[r2SCAN] titanium iron gallium silicide (Ti3Fe3GaSi2) (#189), (20-21) surface: surface energy γ = 2.22 J/m²
[r2SCAN+rVV10] K16LiMgV8Mn6H48(110) surface (#225): surface energy γ = 0.83 J/m²
[r2SCAN] Zr4Ru (I4/m), (130) surface: surface energy γ = 1.76 J/m²
[r2SCAN] CaSiF6(01-12) surface (#148): surface energy γ = 0.41 J/m²
[r2SCAN] MoC (P42mc), (001) surface: surface energy γ = 3.31 J/m²
[r2SCAN+rVV10] AlSI (Pca21), (120) surface: surface energy γ = 0.22 J/m²
[r2SCAN] cobalt nickel hydride (Co3Ni4H3) (#166), (0001) surface: surface energy γ = 1.23 J/m²
[r2SCAN] MgPdW2O8 (P42/mmc), (101) surface: surface energy γ = 0.50 J/m²
[r2SCAN] TmB18C3(021) surface (#44) (remark: may be polar): surface energy γ = 3.15 J/m²
[r2SCAN] D03 Fe3Ga (Fm-3m), (100) surface: surface energy γ = 2.07 J/m²
[r2SCAN+rVV10] bismuth gold selenide (BiAuSe2) (#12), (010) surface: surface energy γ = 0.32 J/m²
[r2SCAN+rVV10] ReTe2Cl12(001) surface (#2): surface energy γ = 0.10 J/m²